Computed values

[WC] ScSbTe (space group I4/mmm), (100) surface, 4.1 Å film (remark: doubtful: it includes the strain energy of another functional's geometry): surface energy per unit area = 0.47 J/m2
[DFT (r2SCAN)] LaFe (space group R-3m, no. 166), substitutional Sc on the La site (Sc_La), substitution level 1/14: electronic density of states near the Fermi level (within about 0.4 eV) = 1.046 states/eV per atom, spin polarisation near the Fermi level = -34.12 %, net spin magnetisation per cell = 25.68 μ_B, maximum spin magnetic moment on a single atom = 2.660 μ_B
[MS-PBEl] Pt5NiGeSi2 (space group C2, no. 5): electronic density of states near the Fermi level (within about 0.4 eV) = 0.323 states/eV per atom
[DFT (r2SCAN)] Ti2Pt2InBi (space group Fdd2, no. 43), substitutional Ag on the Pt site (Ag_Pt), substitution level 1/8: a-axis length = 8.887 Å, b lattice parameter = 8.878 Å, lattice parameter c = 12.62 Å, doped-site bond distance d_avg, averaged over the 8 nearest neighbours = 2.770 Å, relative change in volume per atom = 1.174 %